HSE06 ΔSCF on r²SCAN+rVV10 geometries predicts that a C atom (in a molecule with no bond to the surface; bonded to 3 H and C; one of 3 alike) of intact adsorbed dicobalt hexacarbonyl tert-butylacetylene on hydroxylated α-Al2O3(0001) surface with 15.3 bridging OH groups per nm² (θ = 0.73 nm⁻²) (remark: not checked against measurements) has a core-level C 1s binding-energy shift (relative to C bonded to 3 H and C in gaseous CCTBA) of -0.97 eV.

r2SCAN gives the C-H pair (C_Si–H_i) in zinc blende SiC (3C polytype, charge 0, C3v symmetry, local vibrational mode: the 2nd highest of 5, a bend or wag of H across its bond to C, 2-fold degenerate) (remark: may lie within the host's longitudinal optical band) a fractional contribution of the defect's hydrogen atom to the kinetic energy of the mode of 0.56, a kinetic energy fraction of the mode localized on a C neighbor at 1.10 Å from the defect H of 0.28 and a fractional contribution of the defect's carbon atom to the kinetic energy of the mode of 0.03.